At the hybrid DFT (HSE06) level, O_i in a supercell of m-HfO2(010) between TiN(001) electrode slabs with an added 7.5 O per nm² (in HfO2 (monoclinic), d = 9.9 Å from the outer electrode plane at interface 2, 9.4x10^13 cm^-2) (remark: one site in one model) shows a charge state at the electrode's Fermi level of -2 e, a number of Bader electrons that the electrode gains from the defect of -0.77, a length of the O atom's shortest bond, to Hf of 2.07 Å and a Bader charge of the O atom of -1.34 e.